Relaxed structures from a DFT study of a Ga vacancy near the interface of pseudomorphic In0.5Ga0.5As on InP(001)

They can include metastable forms and reference structures, such as a clean host or a free molecule. Learned potentials proposed many of the starting structures, and made any amorphous part.

A periodic cell (As56Ga23In72P40, charge +2, net moment 1 μB), relaxed in r2SCAN:
191
Lattice="11.8138 0 0 0 11.8138 0 0 0 35.5036" pbc="T T T"
As 4.361 1.603 0.78
As 10.265 1.603 0.783
As 1.52 4.368 0.785
As 7.428 4.365 0.778
As 4.357 7.509 0.783
As 10.268 7.509 0.784
As 1.52 10.27 0.778
As 7.425 10.284 0.788
In 11.804 0.034 2.207
In 5.897 0.051 2.225
In 5.899 5.942 2.209
In 11.806 5.947 2.221
Ga 2.948 2.993 2.254
Ga 8.849 2.995 2.255
Ga 2.938 8.897 2.256
Ga 8.849 8.903 2.252
As 1.587 1.498 3.696
As 7.487 1.526 3.722
As 4.292 4.5 3.707
As 10.192 4.501 3.71
As 1.585 7.412 3.719
As 7.491 7.413 3.698
As 4.287 10.402 3.702
As 10.198 10.405 3.706
In 11.808 3.005 5.136
In 5.885 8.903 5.145
Ga 2.939 0.052 5.175
Ga 8.843 0.057 5.173
In 5.902 3.043 5.179
Ga 2.949 5.959 5.19
Ga 8.846 5.975 5.18
In 11.791 8.911 5.162
As 4.303 1.54 6.624
As 10.199 1.553 6.628
As 1.57 4.483 6.63
As 1.582 10.38 6.643
As 7.481 10.38 6.623
As 7.453 4.576 6.677
As 4.303 7.447 6.659
As 10.194 7.448 6.661
Ga 8.854 3.083 8.047
In 5.859 0.012 8.07
In 11.806 0.068 8.07
Ga 2.945 3.017 8.076
In 11.803 5.963 8.103
Ga 2.945 8.908 8.124
Ga 8.791 8.896 8.11
In 5.91 6.082 8.224
As 1.565 1.552 9.536
As 7.44 1.599 9.469
As 4.306 4.487 9.555
As 10.183 4.524 9.585
As 1.568 7.432 9.592
As 10.213 10.347 9.563
As 4.312 10.372 9.59
As 7.43 7.637 9.774
Ga 9.114 0.364 10.677
Ga 2.938 0.068 10.964
In 0.007 3.042 11.011
In 5.866 3.007 11.046
Ga 2.979 5.966 11.024
Ga 8.798 5.991 11.048
In 0.004 8.914 11.095
In 5.979 9.307 11.398
As 4.335 1.437 12.461
As 10.257 1.479 12.486
As 7.497 4.45 12.493
As 1.631 4.455 12.486
As 4.38 7.438 12.464
As 1.653 10.357 12.487
As 10.26 7.351 12.578
In 5.962 11.425 13.538
Ga 2.971 2.907 13.914
Ga 8.804 2.892 13.917
Ga 2.977 8.805 13.947
As 8.767 8.829 13.926
In 5.89 5.907 13.96
In 0.008 11.738 13.95
In 0.037 5.819 14.054
As 7.439 1.247 15.177
As 4.364 10.279 15.345
As 1.602 1.45 15.391
As 4.335 4.345 15.396
As 10.215 4.288 15.406
As 1.641 7.344 15.428
As 10.247 10.17 15.423
As 7.576 7.317 15.475
In 5.935 2.772 16.782
Ga 8.813 11.733 16.778
Ga 2.994 11.761 16.805
In 0.019 2.871 16.93
Ga 2.989 5.829 16.859
Ga 8.928 5.768 16.899
In 5.908 8.84 16.905
In 0.056 8.736 16.968
As 4.379 1.318 18.302
As 10.256 1.277 18.274
As 7.432 4.384 18.261
As 1.55 4.47 18.326
As 4.401 7.222 18.312
As 1.573 10.389 18.301
As 7.46 10.381 18.326
As 10.282 7.205 18.358
In 2.97 2.894 19.888
In 8.87 2.868 19.875
In 5.932 5.809 19.91
In 2.977 8.803 19.884
In 8.864 8.803 19.907
In 0.005 11.747 19.921
In 5.913 11.763 19.941
In 0.025 5.837 19.972
P 1.469 1.443 21.364
P 7.383 1.446 21.385
P 10.341 4.336 21.373
P 4.446 4.353 21.377
P 7.377 7.33 21.366
P 1.489 7.362 21.384
P 4.444 10.264 21.38
P 10.354 10.262 21.381
In 2.956 11.767 22.849
In 0.009 2.898 22.892
In 5.917 2.907 22.897
In 2.97 5.86 22.856
In 8.869 5.851 22.851
In 0.013 8.815 22.897
In 5.915 8.801 22.884
In 8.87 11.765 22.857
P 4.423 1.43 24.336
P 10.334 1.429 24.342
P 1.484 4.398 24.333
P 7.391 4.399 24.343
P 4.429 7.338 24.343
P 10.334 7.333 24.334
P 1.485 10.309 24.342
P 7.39 10.298 24.332
In 2.958 2.922 25.826
In 8.866 2.921 25.83
In 0.006 5.873 25.826
In 5.914 5.875 25.832
In 2.959 8.83 25.83
In 8.867 8.825 25.824
In 0.005 11.782 25.833
In 5.911 11.778 25.822
P 1.474 1.456 27.299
P 7.378 1.452 27.295
P 4.429 4.408 27.298
P 10.338 4.408 27.299
P 1.473 7.361 27.297
P 7.382 7.362 27.299
P 4.431 10.316 27.298
P 10.335 10.312 27.297
In 0.002 2.939 28.783
In 5.908 2.938 28.782
In 2.955 5.892 28.783
In 8.863 5.892 28.784
In 0.001 8.845 28.783
In 5.91 8.846 28.782
In 2.956 11.799 28.784
In 8.861 11.798 28.782
P 4.419 1.48 30.258
P 10.325 1.479 30.256
P 1.477 4.417 30.258
P 7.383 4.418 30.257
P 4.42 7.386 30.257
P 10.326 7.386 30.259
P 1.477 10.324 30.257
P 7.384 10.324 30.258
In 5.905 0.001 31.717
In 11.812 0.003 31.717
In 5.906 5.911 31.719
In 11.812 5.908 31.717
In 2.951 2.956 31.758
In 8.859 2.956 31.757
In 2.952 8.862 31.758
In 8.858 8.863 31.759
P 1.461 1.465 33.22
P 7.369 1.465 33.216
P 4.428 4.466 33.218
P 10.335 4.465 33.218
P 1.462 7.371 33.218
P 7.368 7.375 33.223
P 4.428 10.372 33.218
P 10.334 10.373 33.219
In 2.949 0.019 34.722
In 8.855 0.022 34.722
In 5.903 2.972 34.668
In 11.809 2.974 34.673
In 2.949 5.926 34.723
In 8.857 5.927 34.723
In 5.901 8.883 34.677
In 11.808 8.877 34.669

A periodic cell (As56Ga23In72P40, charge +3), relaxed in r2SCAN:
191
Lattice="11.8138 0 0 0 11.8138 0 0 0 35.5036" pbc="T T T"
As 4.377 1.587 0.763
As 10.284 1.587 0.762
As 1.537 4.349 0.763
As 7.442 4.351 0.764
As 4.377 7.493 0.762
As 10.283 7.496 0.764
As 1.536 10.257 0.763
As 7.446 10.256 0.763
In 0.009 0.021 2.183
In 5.916 0.019 2.181
Ga 2.959 2.972 2.225
Ga 8.867 2.974 2.222
In 0.007 5.927 2.181
In 5.912 5.927 2.186
Ga 2.961 8.879 2.222
Ga 8.868 8.883 2.228
As 1.608 1.478 3.68
As 7.516 1.48 3.673
As 4.309 4.473 3.679
As 10.217 4.475 3.673
As 1.609 7.384 3.674
As 7.512 7.389 3.679
As 4.312 10.38 3.672
As 10.22 10.385 3.681
Ga 2.967 0.024 5.136
Ga 8.871 0.037 5.139
In 0.008 2.984 5.102
In 5.916 2.978 5.101
Ga 2.958 5.932 5.139
Ga 8.867 5.934 5.134
In 0.017 8.89 5.101
In 5.912 8.89 5.107
As 4.326 1.511 6.6
As 10.229 1.528 6.608
As 1.595 4.452 6.606
As 7.501 4.455 6.599
As 4.319 7.418 6.602
As 10.235 7.42 6.59
As 1.609 10.358 6.602
As 7.502 10.372 6.597
In 0.025 0.046 8.028
In 5.92 0.042 8.05
Ga 2.961 2.978 8.042
In 0.001 5.939 8.043
In 5.903 5.929 8.039
Ga 8.874 8.9 8.019
Ga 8.867 3.005 8.052
Ga 2.968 8.889 8.051
As 1.607 1.512 9.531
As 7.512 1.525 9.541
As 4.316 4.457 9.534
As 1.587 7.417 9.533
As 7.51 7.422 9.498
As 4.337 10.37 9.536
As 10.237 10.379 9.494
As 10.222 4.488 9.555
Ga 8.935 0.069 10.936
Ga 2.981 0.042 10.962
In 0.017 2.999 10.972
In 5.916 2.997 10.992
Ga 2.93 5.92 10.954
Ga 8.858 5.996 10.966
In 5.947 8.889 10.962
In 0.028 8.953 10.962
As 4.304 7.441 12.428
As 7.563 10.399 12.429
As 4.334 1.493 12.461
As 10.242 1.52 12.455
As 1.574 4.481 12.474
As 7.556 4.497 12.494
As 10.219 7.495 12.479
As 1.629 10.383 12.451
In 5.62 5.658 13.724
In 0.004 0.013 13.886
In 5.923 0.02 13.937
Ga 2.911 2.933 13.894
Ga 8.851 2.932 13.925
Ga 2.923 8.864 13.902
In 11.804 5.962 13.963
As 8.692 8.817 13.971
As 10.2 10.288 15.316
As 1.578 1.479 15.393
As 7.504 1.498 15.4
As 10.238 4.385 15.387
As 1.609 7.415 15.404
As 4.286 10.336 15.352
As 4.254 4.341 15.465
Ga 2.903 5.888 16.848
Ga 8.85 11.796 16.801
Ga 2.923 0.002 16.851
In 0.023 2.913 16.934
In 5.896 2.883 16.924
In 11.798 8.834 16.876
Ga 9.149 5.522 17.205
In 5.623 9.082 17.165
As 4.349 1.339 18.347
As 10.268 1.326 18.309
As 1.536 4.505 18.35
As 1.515 10.409 18.309
As 7.5 10.398 18.326
As 7.392 4.447 18.401
As 4.353 7.196 18.354
As 10.277 7.289 18.358
In 2.951 2.926 19.929
In 2.92 8.839 19.918
In 8.872 2.861 19.952
In 0.017 5.87 19.997
In 5.914 5.892 20.041
In 8.846 8.819 19.978
In 0 11.788 19.96
In 5.899 11.781 19.968
P 7.366 1.444 21.417
P 1.461 1.474 21.396
P 4.429 4.375 21.415
P 10.334 4.372 21.395
P 1.469 7.383 21.413
P 7.373 7.386 21.448
P 4.424 10.28 21.388
P 10.348 10.293 21.401
In 0 2.928 22.925
In 5.904 2.923 22.934
In 2.953 5.882 22.9
In 8.87 5.867 22.905
In 11.812 8.843 22.934
In 5.885 8.851 22.945
In 2.948 11.793 22.878
In 8.864 11.777 22.903
P 4.417 1.443 24.357
P 10.329 1.45 24.359
P 1.475 4.416 24.359
P 7.385 4.409 24.362
P 4.417 7.356 24.368
P 10.333 7.354 24.36
P 1.483 10.328 24.357
P 7.382 10.323 24.368
In 2.952 2.936 25.853
In 8.862 2.933 25.859
In 0.003 5.89 25.859
In 5.907 5.889 25.856
In 2.949 8.848 25.86
In 8.86 8.839 25.857
In 0.002 11.799 25.854
In 5.904 11.801 25.86
P 1.473 1.464 27.311
P 7.379 1.464 27.313
P 4.428 4.416 27.309
P 10.337 4.418 27.311
P 1.472 7.372 27.313
P 7.38 7.368 27.311
P 4.429 10.325 27.312
P 10.337 10.324 27.307
In 0.002 2.946 28.797
In 5.908 2.947 28.798
In 2.956 5.899 28.798
In 8.863 5.898 28.8
In 0 8.854 28.797
In 5.909 8.852 28.797
In 2.955 11.807 28.799
In 8.863 11.805 28.797
P 4.424 1.482 30.26
P 10.331 1.481 30.259
P 1.482 4.418 30.26
P 7.389 4.418 30.261
P 4.424 7.388 30.26
P 10.331 7.388 30.26
P 1.482 10.325 30.26
P 7.389 10.324 30.259
In 0.004 0.002 31.717
In 5.911 0.001 31.717
In 0.004 5.908 31.717
In 5.911 5.908 31.718
In 2.957 2.955 31.759
In 8.864 2.954 31.759
In 2.957 8.861 31.759
In 8.864 8.861 31.759
P 1.472 1.458 33.211
P 7.379 1.458 33.211
P 4.438 4.459 33.21
P 10.345 4.46 33.211
P 1.472 7.365 33.211
P 7.379 7.365 33.211
P 4.439 10.366 33.21
P 10.345 10.366 33.209
In 2.96 0.01 34.71
In 8.867 0.01 34.709
In 0.006 2.964 34.655
In 5.912 2.964 34.656
In 2.959 5.916 34.71
In 8.866 5.918 34.711
In 0.005 8.871 34.655
In 5.913 8.87 34.656

A periodic cell (As56Ga23In72P40, charge +3), relaxed in r2SCAN:
191
Lattice="11.8138 0 0 0 11.8138 0 0 0 35.5036" pbc="T T T"
As 4.369 1.558 0.764
As 10.277 1.556 0.764
As 1.529 4.321 0.764
As 7.435 4.32 0.762
As 4.369 7.464 0.763
As 10.274 7.464 0.763
As 1.528 10.228 0.762
As 7.436 10.225 0.764
Ga 2.946 2.935 2.226
Ga 8.852 2.933 2.222
In 5.897 5.886 2.184
In 11.803 5.888 2.182
Ga 2.945 8.842 2.223
Ga 8.851 8.838 2.228
In 5.899 11.794 2.181
In 11.807 11.794 2.186
As 1.596 1.435 3.679
As 7.502 1.433 3.673
As 4.297 4.429 3.68
As 10.203 4.427 3.674
As 1.593 7.342 3.672
As 7.499 7.337 3.681
As 4.296 10.337 3.674
As 10.206 10.332 3.679
In 5.897 2.924 5.103
In 11.803 2.93 5.102
Ga 2.938 5.884 5.136
Ga 8.847 5.871 5.139
In 5.888 8.832 5.101
In 11.807 8.831 5.107
Ga 2.947 11.79 5.14
Ga 8.852 11.788 5.134
As 4.31 1.456 6.607
As 10.217 1.453 6.599
As 1.579 4.397 6.601
As 7.489 4.38 6.609
As 4.296 7.364 6.602
As 10.216 7.35 6.598
As 1.585 10.304 6.602
As 7.484 10.302 6.591
Ga 2.944 2.93 8.042
In 5.88 5.863 8.029
Ga 8.845 8.823 8.019
In 0.001 11.793 8.04
In 5.904 11.783 8.043
Ga 8.851 2.903 8.052
In 11.799 5.867 8.05
Ga 2.937 8.833 8.051
As 1.589 1.451 9.533
As 4.298 4.397 9.532
As 10.206 4.383 9.541
As 7.482 7.344 9.495
As 1.569 7.352 9.536
As 4.317 10.305 9.534
As 10.209 10.3 9.499
As 7.497 1.42 9.555
Ga 8.784 5.84 10.936
In 5.887 2.909 10.973
In 11.802 2.911 10.992
Ga 2.924 5.867 10.962
In 5.877 8.769 10.963
In 11.771 8.832 10.962
Ga 8.859 11.726 10.966
Ga 2.974 11.802 10.955
As 10.154 7.323 12.43
As 1.601 10.279 12.428
As 4.33 1.426 12.474
As 10.162 1.411 12.494
As 1.57 4.415 12.461
As 7.477 4.388 12.455
As 4.276 7.338 12.452
As 7.5 10.226 12.48
In 0.282 0.247 13.723
Ga 2.993 2.974 13.893
Ga 8.867 2.976 13.925
In 5.901 5.895 13.888
In 11.794 5.888 13.937
Ga 2.982 8.857 13.903
As 9.028 8.907 13.973
In 5.914 11.759 13.963
As 7.52 7.433 15.317
As 7.48 1.521 15.386
As 4.327 4.427 15.393
As 10.214 4.409 15.401
As 1.619 7.383 15.352
As 4.296 10.305 15.405
As 1.65 1.565 15.464
Ga 3.001 0.018 16.847
Ga 8.868 5.924 16.801
In 0.009 3.022 16.924
In 5.882 2.993 16.934
Ga 2.982 5.903 16.851
In 5.92 8.885 16.877
Ga 8.568 0.383 17.205
In 0.28 8.637 17.163
As 4.368 1.4 18.35
As 1.556 4.566 18.347
As 7.45 4.579 18.31
As 4.39 7.309 18.309
As 10.219 7.32 18.327
As 10.326 1.457 18.401
As 7.441 10.43 18.359
As 1.551 10.522 18.354
In 2.954 2.978 19.929
In 2.984 8.879 19.917
In 5.887 0.035 19.998
In 11.804 0.012 20.041
In 8.846 3.043 19.952
In 0.006 5.937 19.969
In 5.905 5.93 19.961
In 8.872 8.899 19.978
P 1.476 1.529 21.415
P 7.385 1.533 21.395
P 4.444 4.43 21.397
P 10.353 4.459 21.417
P 1.481 7.438 21.388
P 7.371 7.425 21.402
P 4.435 10.334 21.413
P 10.345 10.332 21.448
In 2.952 0.022 22.9
In 8.85 0.037 22.905
In 0.002 2.981 22.934
In 5.906 2.977 22.926
In 2.957 5.925 22.879
In 8.855 5.941 22.903
In 0.02 8.867 22.945
In 5.907 8.874 22.934
P 4.43 1.488 24.359
P 10.334 1.494 24.363
P 1.488 4.461 24.358
P 7.391 4.454 24.359
P 4.423 7.389 24.358
P 10.338 7.394 24.368
P 1.489 10.362 24.368
P 7.386 10.364 24.36
In 5.903 0.014 25.859
In 11.812 0.016 25.857
In 2.954 2.968 25.853
In 8.858 2.971 25.859
In 0.002 5.917 25.86
In 5.904 5.919 25.854
In 2.957 8.871 25.86
In 8.86 8.879 25.856
P 1.478 1.488 27.309
P 7.383 1.487 27.311
P 4.432 4.44 27.311
P 10.34 4.44 27.314
P 1.477 7.393 27.312
P 7.383 7.394 27.307
P 4.433 10.347 27.314
P 10.339 10.35 27.311
In 2.95 0.006 28.798
In 8.857 0.007 28.8
In 5.904 2.959 28.797
In 11.812 2.958 28.798
In 2.951 5.912 28.799
In 8.857 5.914 28.798
In 5.906 8.865 28.797
In 11.811 8.866 28.797
P 4.424 1.487 30.26
P 10.331 1.487 30.261
P 1.482 4.424 30.261
P 7.389 4.424 30.259
P 4.424 7.394 30.26
P 10.33 7.394 30.26
P 1.482 10.331 30.26
P 7.389 10.331 30.26
In 5.902 5.904 31.717
In 11.809 5.904 31.717
In 5.903 11.811 31.717
In 11.809 11.811 31.718
In 2.949 2.951 31.76
In 8.856 2.951 31.759
In 2.949 8.858 31.759
In 8.856 8.858 31.759
P 1.468 1.447 33.211
P 7.375 1.446 33.211
P 4.433 4.449 33.211
P 10.341 4.448 33.212
P 1.467 7.354 33.211
P 7.375 7.353 33.21
P 4.434 10.355 33.211
P 10.34 10.355 33.211
In 5.9 2.943 34.655
In 11.808 2.942 34.656
In 2.946 5.896 34.71
In 8.853 5.896 34.709
In 5.901 8.849 34.656
In 11.806 8.85 34.656
In 2.947 11.804 34.71
In 8.854 11.802 34.711

A periodic cell (As56Ga23In72P40, charge +3), relaxed in r2SCAN:
191
Lattice="11.8138 0 0 0 11.8138 0 0 0 35.5036" pbc="T T T"
As 4.359 1.601 0.775
As 10.264 1.601 0.78
As 1.521 4.365 0.782
As 7.429 4.362 0.774
As 4.356 7.507 0.78
As 10.267 7.507 0.781
As 1.521 10.267 0.775
As 7.427 10.28 0.785
In 5.898 0.049 2.221
In 11.804 0.031 2.204
In 5.899 5.94 2.206
In 11.807 5.944 2.219
Ga 2.948 2.99 2.254
Ga 8.85 2.993 2.256
Ga 2.938 8.894 2.257
Ga 8.85 8.9 2.253
As 1.587 1.494 3.693
As 7.488 1.522 3.718
As 4.292 4.5 3.703
As 10.192 4.501 3.707
As 1.586 7.408 3.717
As 7.492 7.408 3.695
As 4.288 10.402 3.698
As 10.2 10.404 3.704
In 11.808 3.002 5.133
In 5.885 8.901 5.142
Ga 2.941 0.048 5.177
Ga 8.845 0.054 5.174
In 5.903 3.04 5.176
Ga 2.95 5.955 5.192
Ga 8.847 5.973 5.182
In 11.793 8.908 5.162
As 4.303 1.54 6.62
As 10.201 1.552 6.625
As 1.571 4.478 6.628
As 1.586 10.375 6.642
As 7.482 10.377 6.619
As 7.454 4.571 6.674
As 4.304 7.446 6.656
As 10.194 7.448 6.659
Ga 8.855 3.08 8.047
In 5.863 0.012 8.065
In 11.809 0.065 8.067
Ga 2.946 3.013 8.079
In 11.804 5.961 8.1
Ga 2.948 8.903 8.129
Ga 8.791 8.896 8.111
In 5.91 6.077 8.22
As 1.566 1.547 9.535
As 7.439 1.596 9.467
As 4.305 4.487 9.552
As 10.185 4.522 9.581
As 1.567 7.428 9.59
As 10.213 10.348 9.559
As 4.314 10.379 9.588
As 7.428 7.634 9.769
Ga 9.115 0.364 10.676
Ga 2.936 0.066 10.97
In 0.007 3.039 11.008
In 5.867 3.006 11.042
Ga 2.978 5.962 11.024
Ga 8.797 5.987 11.045
In 0.004 8.913 11.09
In 5.975 9.296 11.395
As 4.333 1.44 12.457
As 10.255 1.48 12.484
As 7.494 4.449 12.489
As 1.628 4.453 12.483
As 4.376 7.436 12.464
As 1.649 10.354 12.485
As 10.255 7.353 12.572
In 5.958 11.429 13.544
Ga 2.967 2.907 13.918
Ga 8.8 2.891 13.916
Ga 2.974 8.805 13.948
As 8.762 8.822 13.928
In 0.005 11.737 13.946
In 5.888 5.904 13.959
In 0.033 5.818 14.051
As 7.434 1.248 15.176
As 4.36 10.28 15.343
As 1.597 1.448 15.388
As 4.33 4.347 15.395
As 10.211 4.288 15.401
As 1.635 7.343 15.424
As 10.24 10.169 15.415
As 7.572 7.313 15.473
In 5.93 2.773 16.783
Ga 8.808 11.732 16.779
Ga 2.988 11.762 16.808
In 0.016 2.87 16.929
Ga 2.983 5.829 16.861
Ga 8.929 5.764 16.903
In 5.904 8.837 16.903
In 0.05 8.733 16.965
As 4.375 1.32 18.3
As 10.252 1.278 18.27
As 7.428 4.384 18.258
As 1.544 4.47 18.323
As 4.396 7.223 18.31
As 1.564 10.389 18.296
As 7.454 10.38 18.323
As 10.278 7.206 18.356
In 2.965 2.894 19.891
In 8.866 2.866 19.877
In 5.928 5.809 19.912
In 2.971 8.803 19.884
In 8.858 8.803 19.91
In 0 11.748 19.923
In 5.909 11.763 19.943
In 0.022 5.837 19.976
P 1.463 1.444 21.363
P 7.377 1.446 21.383
P 10.335 4.336 21.37
P 4.441 4.354 21.375
P 7.372 7.33 21.365
P 1.484 7.363 21.383
P 4.437 10.265 21.377
P 10.349 10.263 21.378
In 0.004 2.899 22.894
In 5.912 2.908 22.898
In 2.965 5.861 22.857
In 8.864 5.851 22.853
In 0.008 8.816 22.899
In 5.91 8.803 22.884
In 2.951 11.768 22.85
In 8.866 11.766 22.858
P 4.418 1.431 24.334
P 10.329 1.43 24.34
P 1.479 4.399 24.331
P 7.386 4.4 24.341
P 4.424 7.339 24.341
P 10.329 7.334 24.332
P 1.48 10.31 24.34
P 7.384 10.299 24.33
In 2.953 2.922 25.827
In 8.861 2.922 25.831
In 0.002 5.875 25.826
In 5.909 5.876 25.832
In 2.955 8.83 25.83
In 8.861 8.826 25.824
In 0.001 11.783 25.833
In 5.906 11.779 25.822
P 1.47 1.456 27.297
P 7.374 1.452 27.293
P 4.425 4.408 27.295
P 10.333 4.409 27.296
P 1.469 7.361 27.295
P 7.378 7.363 27.297
P 4.426 10.316 27.296
P 10.331 10.313 27.294
In 5.904 2.938 28.781
In 11.812 2.939 28.782
In 2.951 5.892 28.782
In 8.859 5.892 28.783
In 5.906 8.846 28.782
In 11.811 8.845 28.782
In 2.952 11.799 28.783
In 8.857 11.798 28.781
P 4.416 1.479 30.255
P 10.322 1.478 30.253
P 1.474 4.417 30.255
P 7.38 4.418 30.254
P 4.416 7.386 30.254
P 10.323 7.386 30.256
P 1.474 10.324 30.255
P 7.381 10.323 30.255
In 5.903 0.001 31.715
In 11.809 0.002 31.715
In 5.903 5.911 31.717
In 11.81 5.908 31.715
In 2.949 2.955 31.757
In 8.856 2.955 31.755
In 2.949 8.862 31.756
In 8.855 8.862 31.757
P 1.459 1.464 33.217
P 7.367 1.463 33.213
P 4.426 4.465 33.215
P 10.333 4.464 33.215
P 1.46 7.369 33.215
P 7.366 7.373 33.22
P 4.426 10.37 33.215
P 10.332 10.371 33.216
In 2.948 0.017 34.72
In 8.854 0.02 34.72
In 5.902 2.97 34.665
In 11.808 2.972 34.671
In 2.947 5.925 34.72
In 8.856 5.926 34.721
In 5.9 8.882 34.675
In 11.806 8.876 34.667

A periodic cell (As56Ga23In72P40, charge +1), relaxed in r2SCAN:
191
Lattice="11.8138 0 0 0 11.8138 0 0 0 35.5036" pbc="T T T"
As 10.287 1.55 0.777
As 4.377 1.554 0.774
As 1.537 4.319 0.775
As 7.443 4.319 0.774
As 4.379 7.458 0.775
As 10.282 7.459 0.773
As 1.536 10.226 0.775
As 7.444 10.223 0.775
Ga 2.952 2.926 2.249
Ga 8.858 2.925 2.246
In 5.903 5.879 2.214
In 11.808 5.881 2.208
Ga 2.951 8.833 2.246
Ga 8.858 8.831 2.25
In 5.903 11.787 2.208
In 11.811 11.784 2.218
As 1.606 1.425 3.703
As 7.509 1.422 3.697
As 4.306 4.413 3.705
As 10.212 4.414 3.697
As 1.601 7.33 3.696
As 7.509 7.327 3.704
As 4.305 10.323 3.697
As 10.213 10.312 3.707
In 5.903 2.905 5.149
In 11.808 2.913 5.145
In 5.899 8.82 5.144
Ga 2.942 5.865 5.173
Ga 8.857 5.858 5.179
In 11.81 8.807 5.155
Ga 2.954 11.772 5.179
Ga 8.855 11.77 5.173
As 4.323 1.426 6.646
As 10.226 1.427 6.63
As 1.585 4.378 6.636
As 7.503 4.362 6.64
As 4.304 7.344 6.629
As 10.231 7.316 6.646
As 1.586 10.29 6.633
As 7.492 10.286 6.633
Ga 2.944 2.897 8.09
Ga 8.864 2.879 8.103
In 5.888 5.842 8.071
In 11.797 5.817 8.129
Ga 2.939 8.811 8.093
Ga 8.864 8.808 8.075
In -0.001 11.766 8.103
In 5.906 11.752 8.12
As 7.497 7.318 9.525
As 1.587 1.429 9.581
As 7.521 1.395 9.601
As 10.234 4.299 9.619
As 4.306 4.367 9.557
As 1.569 7.335 9.568
As 4.288 10.285 9.585
As 10.215 10.278 9.563
In 5.898 2.882 11.015
Ga 2.926 5.838 10.994
Ga 8.807 5.802 10.968
In 5.875 8.749 10.987
In 0.01 8.846 11.043
In 11.793 2.79 11.143
Ga 8.907 11.745 11.071
Ga 2.919 11.763 11.051
As 10.173 7.293 12.437
As 4.327 1.407 12.498
As 7.504 4.349 12.482
As 1.565 4.396 12.488
As 4.292 7.301 12.46
As 7.479 10.222 12.487
As 1.535 10.336 12.555
As 10.28 1.236 12.691
Ga 2.941 2.91 13.922
Ga 8.92 2.907 13.923
In 5.883 5.831 13.91
Ga 2.94 8.813 13.879
In 0.02 5.904 13.99
As 8.988 8.861 13.963
In 5.895 11.735 14.005
In 11.715 11.437 14.392
As 7.482 7.397 15.313
As 1.577 1.472 15.394
As 7.482 1.519 15.393
As 4.266 4.415 15.403
As 10.211 4.413 15.405
As 1.557 7.48 15.412
As 4.24 10.305 15.412
In 11.746 9.306 16.524
Ga 2.934 5.97 16.836
Ga 8.924 5.998 16.816
In 5.906 8.909 16.843
Ga 2.955 0.072 16.877
In 0.054 3.004 16.867
In 5.898 3.032 16.921
Ga 8.638 0.363 17.163
As 10.364 7.54 18.102
As 4.392 1.437 18.339
As 1.551 4.585 18.32
As 7.484 4.615 18.29
As 4.396 7.326 18.295
As 7.446 10.448 18.328
As 1.533 10.476 18.299
As 10.343 1.493 18.394
In 0.002 6.076 19.812
In 2.963 8.905 19.85
In 2.964 3.011 19.894
In 8.871 3.078 19.924
In 5.926 5.955 19.926
In 8.929 8.885 19.861
In 0.045 0.013 19.966
In 5.906 0.058 19.962
P 10.388 4.555 21.334
P 1.485 1.557 21.387
P 7.404 1.561 21.373
P 4.457 4.46 21.377
P 1.484 7.466 21.356
P 7.406 7.464 21.353
P 4.438 10.353 21.373
P 10.353 10.357 21.389
In 2.96 5.957 22.833
In 8.875 5.973 22.847
In 2.966 0.048 22.852
In 8.875 0.053 22.852
In 0.009 3.043 22.856
In 5.92 3.001 22.889
In 0.02 8.903 22.888
In 5.928 8.907 22.872
P 4.443 1.51 24.336
P 10.354 1.537 24.314
P 1.498 4.489 24.331
P 7.41 4.485 24.327
P 4.442 7.419 24.32
P 10.35 7.424 24.342
P 1.499 10.387 24.336
P 7.404 10.389 24.331
In 0.01 0.049 25.808
In 5.919 0.033 25.823
In 2.963 2.991 25.817
In 8.873 2.993 25.817
In 0.011 5.944 25.825
In 5.917 5.944 25.814
In 2.97 8.894 25.817
In 8.872 8.902 25.823
P 1.488 1.509 27.29
P 7.398 1.509 27.289
P 4.445 4.462 27.288
P 10.352 4.46 27.293
P 1.492 7.416 27.291
P 7.394 7.414 27.288
P 4.445 10.366 27.293
P 10.354 10.379 27.285
In 2.959 0.022 28.775
In 8.868 0.025 28.776
In 0.007 2.976 28.777
In 5.914 2.976 28.773
In 2.961 5.929 28.776
In 8.866 5.93 28.776
In 0.008 8.888 28.77
In 5.915 8.881 28.776
P 4.435 1.501 30.248
P 1.493 4.439 30.25
P 7.399 4.438 30.249
P 10.342 7.411 30.246
P 1.492 10.346 30.25
P 7.4 10.346 30.249
P 10.341 1.501 30.252
P 4.434 7.407 30.25
In 0.003 0.008 31.712
In 5.91 0.008 31.711
In 0.003 5.916 31.71
In 5.91 5.914 31.711
In 2.957 2.961 31.752
In 8.863 2.962 31.753
In 2.956 8.868 31.752
In 8.864 8.868 31.751
P 1.476 1.455 33.211
P 7.383 1.454 33.211
P 4.442 4.455 33.211
P 10.35 4.455 33.211
P 1.476 7.362 33.211
P 7.384 7.362 33.209
P 4.442 10.362 33.211
P 10.349 10.362 33.211
In 5.905 2.946 34.666
In 11.812 2.945 34.667
In 2.951 5.898 34.719
In 8.857 5.898 34.718
In 5.906 8.852 34.665
In 11.811 8.853 34.666
In 2.951 11.805 34.719
In 8.859 11.804 34.72
